{"formula": "intermetallic Ru2Al3", "sg": "I4/mmm, #139", "case": "N trapped at a vacancy of Al, the lowest of the inequivalent Al sites, N next to 1 Al and 4 Ru", "xc": "PBEsol on rescaled r2SCAN geometries", "remark": "not checked against measurements", "E_b of interstitial N to the vacancy (no ZPE, E_b > 0 for attraction) [eV]": 0.86, "N–vacancy binding energy (relative to interstitial N, positive for attraction, with r2SCAN ZPE correction) [eV]": 0.88}